Calculations on Sn4Rh6B (P63/mmc) with r2SCAN yield a ρλ along the worst axis of 48.7 ×10⁻¹⁶ Ω m².
Calculations on Cm2TeI2 (R-3m) with r2SCAN+rVV10 yield an average Bader volume of Cm of 22.7 Å³, a mean Bader atomic volume of tellurium of 36.8 Å³ and a mean Bader atomic volume of iodine of 46.6 Å³.
With HSE06, we obtain for Ag3K4CsF12 (Im-3) a calculated E_gap of 0.0 eV.
Calculations on ordered Y2Te2.5Se0.5 (C2/m) with r2SCAN+rVV10 yield an interband part of Im ε(ω) at a photon energy of 0.5 eV of 0.14, an interband part of Im ε(ω) at a photon energy of 0.75 eV of 0.13, an interband part of Im ε(ω) at a photon energy of 1 eV of 0.08, an interband part of Im ε(ω) at a photon energy of 1.25 eV of 0.09, an interband part of Im ε(ω) at a photon energy of 1.5 eV of 0.12 and an interband part of Im ε(ω) at a photon energy of 2 eV of 4.9.
With r2SCAN, we obtain for TaNbMnB4 (Imm2) a compression modulus of 265 GPa.
Calculations on CdBa2P2 (Cmc21) with r2SCAN+rVV10 shifted to the HSE06 gap yield a real part of the refractive index for E ∥ a at 589 nm of 3.62, a refractive index n_b at 589 nm of 3.51 and a c-axis refractive index at 589 nm of 3.53.
Calculations on B2 ZnLu (Pm-3m) with r2SCAN yield a mean Bader atomic volume of lutetium of 16.7 Å³ and a mean Bader atomic volume of zinc of 24.8 Å³.
Calculations on Sc4Sb3 (C2/m) with r2SCAN yield an atomic volume of 25 Å3/atom.
With r2SCAN, we obtain for AlPd2La (R-3m) an atomic volume of 21 Å3/atom.
With r2SCAN, we obtain for Ir3Ni (I4/mmm) a ΔE_f of 0.0 eV per atom.
With r2SCAN, we obtain for In2ScYO6 (R3) an atomic volume of 13 Å3/atom.
Calculations on PbRu4Sc5 (P4/mmm) with r2SCAN yield an interband part of Im ε(ω) at a photon energy of 3 eV of 16 and an interband part of Im ε(ω) at a photon energy of 5 eV of 11.